Q: What does DFT (LDA) give for Ta$_{2}$MoSe$_{2}$Te$_{4}$ (space group P3m1)?
A: The D(E) averaged from about 0.2 eV below to about 0.2 eV above E$_{F}$ is 0.748 states/eV per atom.

Task: estimate the PET-OMat-S (machine-learned potential) result for NbCo$_{3}$ (space group I4/mmm).
Answer: C$_{44}$ 124.9 GPa, Poisson's ratio from the Hill-averaged bulk and shear moduli 0.285, longitudinal sound speed in the polycrystalline material 5.958 km/s, v$_{t}$ (polycrystal) 3.265 km/s and Debye temperature Θ$_{D}$ from the average sound velocity 469.3 K

Task: estimate the rev-vdW-DF2 result for ZnAl2S4 (space group P-3m1).
Answer: effective mass of electrons 0.59 m0

Task: estimate the DFT (LDA) result for Mn$_{2}$PtCu$_{8}$ (space group C2/m) (remark: not the ground state).
Answer: magnetic moment per atom 0.7 μB per atom

Q: What does DD-r²SCANH give for AlGaS$_{2}$Se (space group Cmc2$_{1}$) (-0.8% biaxial strain in the (010) plane)?
A: The calculated E$_{g}$^dir is 3.827 eV.

Task: estimate the DFT (r2SCAN) result for SnMnCrO$_{6}$ (space group P312).
Answer: atomic volume 10 Å³/atom

Task: estimate the mBEEF result for Rb$_{3}$KIn$_{4}$Bi$_{4}$H$_{4}$ (space group R3m) (remark: doubtful: it includes the strain energy of another functional's geometry).
Answer: ΔE$_{f}$ -0.3 eV/atom

Q: What does DFT (PBEsol) give for K2MnCl4Br2 (space group I4/mmm)?
A: The maximum local spin moment is 2.877 Bohr magnetons, the magneto-crystalline anisotropy energy per atom (positive values indicate an easy axis) is -0.043 meV/atom, the K$_{MCA}$ (> 0 for an easy axis) is -0.265 MJ/m³ and the element-resolved orbital moment for the most magnetic element is -0.005 Bohr magnetons.

Task: estimate the rev-vdW-DF2 result for Sn$_{2}$WMoSe$_{8}$ (space group P3m1).
Answer: 589 nm reflectivity 46.20 %, n(589 nm) 3.931, k at 589 nm 2.216, n(193 nm) 1.200 and k at 193 nm 2.284

Q: What does DFT (PBEsol) give for Ta$_{2}$W$_{3}$Co$_{4}$ (space group P$\bar{3}$m1) (on the lattice of Ta2W3Mo4)?
A: The mean NN distance is 2.665 angstrom and the average of the 8 shortest interatomic distances from the Co site is 2.756 angstrom.

Q: What does hybrid DFT (HSE06) give for Sc$_{3}$Au$_{2}$Cu (space group P$\bar{3}$m1)?
A: The ΔE$_{f}$ is -0.7 eV/atom.

Task: estimate the DFT (PBEsol) result for Cs3PoF (space group Pm-3m).
Answer: K$_{0}$ 17 GPa